Computed values

We ran r²SCAN on Cu2SnS3 (Imm2) (at 12 GPa) and found that its lowest optical phonon at the zone centre (negative if imaginary) is 48.45 cm⁻¹. When ordered RbNaSe₀.₅Te₀.₅ (P4mm) is calculated with r2SCAN+D3(BJ) (remark: doubtful), the hole mass (harmonic mean over directions) is 1.136 m_e. When HfGe₅N₈ (F4̄3m) is calculated with HSE06, the calculated band gap is 3.10 eV. When ZnSrSi₂N₄ (I4̄) is calculated with GGA-PBEsol, the lowest optical phonon at the zone centre (negative if imaginary) is 144.9 cm⁻¹, the mean electronic relative permittivity is 5.733, the long-wavelength refractive index (mean over directions) is 2.394 and the birefringence (extraordinary less ordinary index) is -0.109. When AlGa₄AgSe₈ (P4̄2m) is calculated with r²SCAN, the volume is 25.0 Å³/atom. We ran rev-vdW-DF2 on ordered Mg₀.₂₅Hg₀.₇₅O (I4/mmm) (remark: doubtful: it includes the strain energy of another functional's geometry) and found that its formation energy is -0.89 eV/atom. We ran rMS-RPBEl on PbSiO₃ (Pm3̄m) (-1.5% (001) biaxial strain) and found that its energy relative to the unstrained cell is 3.922 meV/atom and its mean in-plane stress, positive in tension is -3.881 GPa. When Ta2V3N5 (P-6m2) is calculated with PET-OMat-S (machine-learned potential), the volume is 9.6 Å³/atom.